DFT (r2SCAN) gives polar orthorhombic (Pca21) HfO2 with La on 6.25% of the cation sites and F on 3.12% of the anion sites (stress-free, one quasi-random Hf30La2O62F2 cell, lowest unconstrained path found for polarization reversal in 32 formula units) (remark: not checked against measurements) a switching barrier of 56.8 meV per formula unit.
DFT (LDA) predicts that La-doped wurtzite AlN with La on 16.7% of cation sites ((0001)-oriented film at -1% biaxial strain, single Al40La8N48 special quasirandom structure, lowest unconstrained polarization-switching path found for 48 formula units) (remark: not checked against measurements) has a switching barrier of 50.1 meV per formula unit.
DFT-PBEsol gives Gd-doped wurtzite GaN with Gd on 16.7% of cation sites ((0001) layer under equibiaxial strain of -1%, one Ga40Gd8N48 special quasi-random cell, domain-wall-free polarity inversion through the h-BN-like layered structure) (remark: not checked against measurements) a switching barrier of 473.2 meV per formula unit and an energy of the reversed state relative to the start, with the dopants left in place of 4.6 meV per formula unit.
r2SCAN+rVV10 predicts that Gd,Ti-codoped polar orthorhombic (Pca2_1) HfO2 with Gd on 12.5% and Ti on 6.25% of the cation sites and compensating vacancies on 3.12% of the O sites (0 GPa, one Hf26Gd4Ti2O62 quasirandom supercell, lowest of the unconstrained ferroelectric switching paths found, 32 formula units) (remark: not checked against measurements; the polar phase is strongly distorted) has a switching barrier of 56.2 meV per formula unit.
DFT-PBEsol predicts that polar orthorhombic (Pca21) ZrO2 with Sb on 6.25% of the cation sites and compensating vacancies on 1.56% of the O sites (stress-free, one quasi-random Zr30Sb2O63 cell, uniform polarization reversal with the polar and spacer layers swapping roles) (remark: not checked against measurements) has a switching barrier of 45.8 meV per formula unit, an energy of the reversed state relative to the start, with the dopants left in place of 22.8 meV per formula unit and a spontaneous polarization (half the charge switched along c) of 46.8 μC/cm².
DFT (LDA) gives polar orthorhombic (Pca21) HfO2 with Si on 6.25% of the cation sites, with the dopants filling adjacent cation planes in turn, normal to the polar phase's b axis (stress-free, Hf30Si2O64 cell, uniform polarization reversal with the polar and spacer layers swapping roles) (remark: not checked against measurements) a switching barrier of 10.7 meV per formula unit, an energy of the reversed state relative to the start, with the dopants left in place of -16.6 meV per formula unit and a spontaneous polarization (half the charge switched along c) of 40.7 μC/cm².
DFT (r2SCAN) predicts that wurtzite AlN with Gd on 25% of the cation sites (stress-free, one quasi-random Al36Gd12N48 cell, lowest unconstrained path found for polarization reversal in 48 formula units) (remark: not checked against measurements) has a switching barrier of 51.7 meV per formula unit.
r2SCAN+rVV10 predicts that Gd,Ce-codoped polar orthorhombic (Pca2_1) ZrO2 with Gd on 6.25% and Ce on 3.12% of the cation sites and compensating vacancies on 1.56% of the O sites (fully relaxed, one Zr29Gd2CeO63 SQS, uniform shift-across (SA) switching path through Pbcm, O passing through the cation planes) (remark: not checked against measurements) has a switching barrier of 129.4 meV per formula unit, an energy of the reversed state relative to the start, with the dopants left in place of 16.9 meV per formula unit and a spontaneous polarization (half the charge switched along c) of 68.1 μC/cm².
HSE06 on r2SCAN+rVV10 geometries gives polar orthorhombic (Pca21) Hf0.25Zr0.75O2 with uncompensated vacancies on 1.56% of the O sites (stress-free, one quasi-random Zr24Hf8O63 cell, uniform polarization reversal with the polar and spacer layers swapping roles) (remark: not checked against measurements) a switching barrier of 48.5 meV per formula unit.
HSE06 on r2SCAN+rVV10 geometries gives La-doped wurtzite GaN with La on 16.7% of cation sites ((0001)-oriented film at -2% biaxial strain, single Ga40La8N48 special quasirandom structure, lowest unconstrained polarization-switching path found for 48 formula units) (remark: not checked against measurements) a switching barrier of 67.2 meV per formula unit.
DFT-PBEsol predicts that polar orthorhombic (Pca21) ZrO2 with Ti on 6.25% of the cation sites ((111) film at -3% biaxial strain, one quasi-random Zr30Ti2O64 cell, uniform polarization reversal through the tetragonal structure) (remark: not checked against measurements) has a switching barrier of 21.6 meV per formula unit, an energy of the reversed state relative to the start, with the dopants left in place of -4.2 meV per formula unit and a spontaneous polarization (half the charge switched along c) of 59.6 μC/cm².
HSE06 on r2SCAN+rVV10 geometries predicts that cation–anion codoped Pca2₁ Hf0.5Zr0.5O2 (Sc on 6.25% of cation sites, F on 3.12% of anion sites) (zero external stress, one special quasi-random Hf15Zr15Sc2O62F2 cell, domain-wall-free switching with interchange of the spacer and polar layers) (remark: not checked against measurements; may be too low, as this method's own top may lie elsewhere; another path to the same state is lower) has a switching barrier of 62.9 meV per formula unit.
DFT (LDA) gives polar orthorhombic (Pca21) ZrO2 with Ce on 6.25% of the cation sites ((111) film at +3% biaxial strain, one quasi-random Zr30Ce2O64 cell, uniform polarization reversal with oxygen crossing the cation planes, through Pbcm) (remark: not checked against measurements) a switching barrier of 161.3 meV per formula unit, an energy of the reversed state relative to the start, with the dopants left in place of -9.4 meV per formula unit and a spontaneous polarization (half the charge switched along c) of 76.1 μC/cm².
HSE06 on r2SCAN+rVV10 geometries gives Lu-doped wurtzite AlN with Lu on 33.3% of cation sites ((0001)-oriented film at +1% biaxial strain, single Al32Lu16N48 special quasirandom structure, lowest unconstrained polarization-switching path found for 48 formula units) (remark: not checked against measurements) a switching barrier of 38.9 meV per formula unit.
r2SCAN+rVV10 gives polar o-HfO2 with 3.12% of the cations replaced by Ca and 1.56% of the O sites left vacant as compensation ((001)-oriented film at +3% epitaxial strain, biaxial, one Hf31CaO63 special quasirandom structure, uniform switching through the Pbcm phase, oxygen ions passing through the cation planes) (remark: not checked against measurements) a switching barrier of 170.7 meV per formula unit, an energy of the reversed state relative to the start, with the dopants left in place of 0.0 meV per formula unit and a spontaneous polarization (half the charge switched along c) of 72.1 μC/cm².
HSE06 on r2SCAN+rVV10 geometries predicts that polar orthorhombic (Pca21) HfO2 with Ce on 18.8% of the cation sites (stress-free, one quasi-random Hf26Ce6O64 cell, uniform polarization reversal through the tetragonal structure) (remark: not checked against measurements) has a switching barrier of 39.0 meV per formula unit.